compound, theory, remark, C–H bond length in the adsorbate [angstrom], Mo–Cl bond length in the adsorbate [angstrom]
Mo(C2H5)Cp2Cl adsorbed on Mo(110), rev-vdW-DF2, "some starts fell apart, so it may be short-lived", 1.15, 2.65